| compound | system | theory | remark | result |
|---|---|---|---|---|
| a 3-atom Zn cluster on monolayer MoTe2 | lowest flat-lying form | r2SCAN+rVV10 | - | shortest Zn-Zn distance within the cluster 2.60 Å; shortest distance to a surface Te atom 3.11 Å; net Bader charge on the cluster 0.16 e; net Hirshfeld spin moment on the cluster 0.0 μB; adhesion energy against the free cluster frozen in this shape (positive if bound) 1.02 eV |
| a 5-atom Zn cluster on bare TiC(100) | lowest flat-lying form | r2SCAN+rVV10 | - | shortest Zn-Zn distance within the cluster 2.38 Å; shortest distance to a surface C atom 2.00 Å; net Bader charge on the cluster 1.11 e; net Hirshfeld spin moment on the cluster 0.0 μB; adhesion energy against the free cluster frozen in this shape (positive if bound) 5.89 eV |
| a 2-atom Zn cluster on bare tetragonal W2N(001), of the β-Mo2N type | lowest heaped or upright form | DFT-PBEsol | the surface is metastable, as it has a lower form | shortest Zn-Zn distance within the cluster 2.49 Å; shortest distance to a surface W atom 2.66 Å; net Bader charge on the cluster -0.10 e; net Hirshfeld spin moment on the cluster 0.0 μB; adhesion energy against the free cluster frozen in this shape (positive if bound) 2.47 eV |
| Zn2 cluster on freestanding monolayer MoS₂ with one in 16 top S atoms missing | most stable flat-lying geometry | r2SCAN+rVV10 | the flat form isn't level | shortest Zn-Zn distance within the cluster 2.39 Å; shortest distance to a surface Mo atom 2.61 Å; net Bader charge on the cluster 0.56 e; net Hirshfeld spin moment on the cluster 0.2 μB; adhesion energy against the free cluster frozen in this shape (positive if bound) 2.32 eV |